## Si₀.₅Ge₀.₅(100)-(2×1):H (one H per dimer atom), etch step (*GeH)(*Si)2SiH + Cl2(g) → (*Si)2SiHCl + *GeHCl (Cl2 breaking the Si-Ge dimer bond), initial coordination shell of Si: H at 1.49 Å, two Si at 2.35 and 2.36 Å, Ge at 2.46 Å, rupture of the 2.46 Å bond, supercell area 1.22 nm²
r2SCAN+rVV10 results
remark: one random arrangement of the alloy
transition-state shift in the cell's outward dipole moment, referenced to the surface before the step: -0.57 e Å
charge q on the reacting Ge at the TS geometry by Hirshfeld partitioning: 0.10 e
charge q on the reacting Si at the TS geometry by Hirshfeld partitioning: 0.10 e

## H-terminated Ge(110) (one H per surface Ge atom), etch step (*Ge)(*GeH)2GeH + Cl2(g) → (*Ge)(*GeH)GeHCl + *GeHCl (Cl2 breaking the Ge-Ge chain bond), computational cell spanning 1.36 nm² in the surface plane
r2SCAN+rVV10 results
Δμ_⊥ per cell (outward positive, post-step minus pre-step surface, any gas product gone): -0.29 e Å